triclinic Y$_{6}$As$_{2}$Sb$_{3}$Bi [P$\bar{1}$, no. 2], Se substituting for Sb (Se$_{Sb}$) (site 2 of 2), 1 in 12 / HSEsol / density of electronic states g(E) within roughly 0.4 eV on either side of the Fermi level: 0.110 states/eV per atom
Sc2SbBi [Pbcm], Se substituting for Bi, 1 in 8 / LDA / density of electronic states g(E) within roughly 0.4 eV on either side of the Fermi level: 0.336 states/eV per atom